Calculations on Cd deposited on InGaP2(110) with r²SCAN yield an interface energy of 0.55 J/m2.

With r²SCAN, we obtain for Mo2B deposited on AlGaN2(0001) an interface energy of 2.50 J/m2.

With r²SCAN, we obtain for NbCrN deposited on BeTe(001) an interface energy of 0.37 J/m2.

Calculations on MoNi3 deposited on GaN(0001) with r²SCAN yield an interface energy of 1.97 J/m2.

With r²SCAN, we obtain for ScRu on SiGe(001) an interface energy of -0.43 J/m2.

With r²SCAN, we obtain for Gd deposited on 6H-SiC(0001) an interface energy of 0.95 J/m2.

With r²SCAN, we obtain for InBi deposited on GaN(000-1) an interface energy of 1.32 J/m2.

Calculations on NbRh deposited on β-Ga2O3(-201) with r²SCAN yield an interface energy of 0.46 J/m2.

With r²SCAN, we obtain for TiSi deposited on Si(110) an interface energy of 1.39 J/m2.

Calculations on Mo8P5 deposited on AlN(10-10) with r²SCAN yield an interface energy of 2.20 J/m2.

Calculations on V3Ir deposited on Si(110) with r²SCAN yield an interface energy of 0.84 J/m2.

With r²SCAN, we obtain for NbCrN deposited on c-BN(001) an interface energy of 1.76 J/m2.